Computed values

dissociative electron attachment to gas-phase ReO3Cl yielding O⁻ and ReO2Cl; CCSD(T)//ωB97X-D3(BJ) (remark: not checked against measurements; some of this molecule's thresholds have a large triples correction); thermochemical onset at 0 K 4.51 eV
gas-phase ion-pair formation e⁻ + SnH3(NMe2) → SnH2(NMe2)⁺ + H⁻ + e⁻; CCSD(T)//ωB97X-D3(BJ) (remark: not checked against measurements); thermochemical onset at 0 K 8.87 eV
gas-phase dipolar dissociation e⁻ + MoO2Cl(NH2) → MoO2Cl⁻ + NH2⁺ + e⁻; CCSD(T)//ωB97X-D3(BJ) (remark: not checked against measurements; some of this molecule's thresholds have a large triples correction; a ground state's spin is unsure); thermochemical onset at 0 K 12.65 eV
electron-induced dipolar dissociation of gaseous MoF2(OH) into MoF2⁺ and OH⁻; B2GP-PLYP-D3(BJ)//ωB97X-D3(BJ) (remark: not checked against measurements); thermochemical onset at 0 K 11.47 eV
gas-phase dissociative ionization e⁻ + HfCl3(OiPr) → HfCl2(OiPr) + Cl⁺ + 2 e⁻; PBE0-D3(BJ)//ωB97X-D3(BJ) (remark: not checked against measurements); thermochemical onset at 0 K 18.23 eV
gas-phase dissociative ionization e⁻ + PCl2(OtBu) → PCl(OtBu)⁺ + Cl + 2 e⁻; PBE0-D3(BJ)//ωB97X-D3(BJ) (remark: not checked against measurements); thermochemical onset at 0 K 10.61 eV
formation of the Ge(NH2)⁺/Cl⁻ ion pair in electron collisions with free GeCl(NH2) molecules; CCSD(T)//ωB97X-D3(BJ) (remark: not checked against measurements); thermochemical onset at 0 K 7.46 eV
the gas-phase dissociative ionization e⁻ + GeMe(NH2)3 → Ge(NH2)3 + CH3⁺ + 2 e⁻; ωB97M-V//ωB97X-D3(BJ) (remark: not checked against measurements); thermochemical onset at 0 K 13.07 eV
dissociative electron attachment to gas-phase GaCl(AsH3) yielding Cl⁻ and Ga(AsH3); ωB97M-V//ωB97X-D3(BJ) (remark: not checked against measurements); thermochemical onset at 0 K 1.18 eV
gas-phase dissociative ionization e⁻ + SiMe2(OtBu) → SiMe(OtBu)⁺ + CH3 + 2 e⁻; ωB97M-V//ωB97X-D3(BJ) (remark: not checked against measurements); thermochemical onset at 0 K 9.69 eV
gas-phase dissociative ionization e⁻ + Hf(OMe)4(NCMe) → Hf(OMe)3(NCMe)⁺ + OCH3 + 2 e⁻, NCMe: acetonitrile; PBE0-D3(BJ)//ωB97X-D3(BJ) (remark: not checked against measurements); thermochemical onset at 0 K 8.64 eV
gas-phase dissociative electron attachment e⁻ + Ru(CO)3(NMe3) → Ru(CO)3⁻ + NMe3; ωB97M-V//ωB97X-D3(BJ) (remark: not checked against measurements); thermochemical onset at 0 K -0.06 eV
the gas-phase dissociative ionization e⁻ + 1-C4H8 → C2H5⁺ + C2H3 + 2 e⁻, parent molecule: 1-butene; r²SCAN-D4//ωB97X-D3(BJ); thermochemical onset at 0 K 12.14 eV
gas-phase dissociative electron attachment e⁻ + InMe2(hfac) → InMe(hfac) + CH3⁻, hfac: hexafluoroacetylacetonato; PBE0-D3(BJ)//ωB97X-D3(BJ) (remark: not checked against measurements); thermochemical onset at 0 K 2.80 eV
gas-phase dissociative ionization e⁻ + SiMeF3 → SiMeF2⁺ + F + 2 e⁻; CCSD(T)//ωB97X-D3(BJ) (remark: not checked against measurements); thermochemical onset at 0 K 14.77 eV
formation of the Mn(CO)2⁺/H⁻ ion pair in electron collisions with free MnH(CO)2 molecules; ωB97M-V//ωB97X-D3(BJ) (remark: not checked against measurements; a ground state's spin is unsure); thermochemical onset at 0 K 8.13 eV
the gas-phase ion-pair formation e⁻ + PtCl2(CO)2 → PtCl(CO)2⁺ + Cl⁻ + e⁻; PBE0-D3(BJ)//ωB97X-D3(BJ) (remark: not checked against measurements); thermochemical onset at 0 K 8.26 eV
formation of the W(OH)2⁺/O⁻ ion pair in electron collisions with free WO(OH)2 molecules; B2GP-PLYP-D3(BJ)//ωB97X-D3(BJ) (remark: not checked against measurements); thermochemical onset at 0 K 13.35 eV
gas-phase dissociative ionization e⁻ + PH(NMe2) → P(NMe2)⁺ + H + 2 e⁻; r²SCAN-D4//ωB97X-D3(BJ) (remark: not checked against measurements); thermochemical onset at 0 K 10.00 eV
gas-phase dissociative ionization e⁻ + AlCl2(OiPr) → AlCl2⁺ + OiPr + 2 e⁻; PBE0-D3(BJ)//ωB97X-D3(BJ) (remark: not checked against measurements); thermochemical onset at 0 K 12.57 eV
gas-phase dissociative electron attachment e⁻ + HfCp2(OH) → HfCp2 + OH⁻; B2GP-PLYP-D3(BJ)//ωB97X-D3(BJ) (remark: not checked against measurements; a ground state's spin is unsure); thermochemical onset at 0 K 3.82 eV
the gas-phase dissociative electron attachment e⁻ + MgCl(OEt) → MgCl + OEt⁻; PBE0-D3(BJ)//ωB97X-D3(BJ) (remark: not checked against measurements); thermochemical onset at 0 K 2.26 eV
gas-phase dissociative ionization e⁻ + Ti(NH2)2(NMe2)2 → Ti(NH2)(NMe2)2 + NH2⁺ + 2 e⁻; ωB97M-V//ωB97X-D3(BJ) (remark: not checked against measurements); thermochemical onset at 0 K 14.77 eV
the gas-phase dissociative ionization e⁻ + RuCl2(CO)4 → RuCl2(CO)3⁺ + CO + 2 e⁻; PBE0-D3(BJ)//ωB97X-D3(BJ) (remark: not checked against measurements); thermochemical onset at 0 K 10.51 eV
gas-phase dissociative ionization e⁻ + MoO2Cl2(NMe3) → MoOCl2(NMe3) + O⁺ + 2 e⁻; r²SCAN-D4//ωB97X-D3(BJ) (remark: not checked against measurements; a ground state's spin is unsure); thermochemical onset at 0 K 19.63 eV
gas-phase dissociative electron attachment e⁻ + CF3C≡CH → CF2CCH + F⁻, parent molecule: 3,3,3-trifluoropropyne; ωB97M-V//ωB97X-D3(BJ) (remark: not checked against measurements); thermochemical onset at 0 K 1.63 eV
gas-phase dissociative electron attachment e⁻ + BMeBr2 → BBr2 + CH3⁻; r²SCAN-D4//ωB97X-D3(BJ) (remark: not checked against measurements); thermochemical onset at 0 K 4.25 eV
the gas-phase dissociative electron attachment e⁻ + IrO2F → IrO2⁻ + F; r²SCAN-D4//ωB97X-D3(BJ) (remark: not checked against measurements); thermochemical onset at 0 K 0.92 eV
gas-phase dissociative ionization e⁻ + n-C3F7OCH3 → n-C3F7 + OCH3⁺ (rearranged) + 2 e⁻, parent molecule: heptafluoropropyl methyl ether; B2GP-PLYP-D3(BJ)//ωB97X-D3(BJ) (remark: this method's mean absolute error is over its lab check's limit); thermochemical onset at 0 K 11.35 eV
the gas-phase dissociative electron attachment e⁻ + CFCl3 → CFCl2 + Cl⁻; ωB97M-V//ωB97X-D3(BJ) (remark: not checked against measurements); thermochemical onset at 0 K -0.35 eV
the gas-phase dissociative electron attachment e⁻ + ZnCl2(C2H4) → ZnCl(C2H4)⁻ (as loosely held pieces) + Cl; ωB97M-V//ωB97X-D3(BJ) (remark: not checked against measurements); thermochemical onset at 0 K 2.43 eV
O⁺ fragment ion production via e⁻ + MoO2Cl2 → MoOCl2 + O⁺ + 2e⁻ in the gas phase; CCSD(T)//ωB97X-D3(BJ) (remark: not checked against measurements; a large triples correction); thermochemical onset at 0 K 19.67 eV